1. SrCaNi4Sn2 [P-6m2], In substituting for Sn, 1 in 8: PBEsol substitution energy 0.7 eV
2. hexagonal AlPd2Y [P6_3/mmc, No. 194], neutral Al on the Y site, vs. pure elements, 32 atoms/cell: rMS-RPBEl (remark: doubtful: it includes the strain energy of another functional's geometry) formation energy 1.3 eV
3. rhombohedral Al2ZnLa4 [R-3m, No. 166]: r2SCAN+SOC density of states within about 0.2 eV of the Fermi level 0.976 states/eV per atom
4. In3Al2NP4 [Cm]: MACE-MPA-0+D3(BJ) (machine-learned potential) formation energy -0.3 eV per atom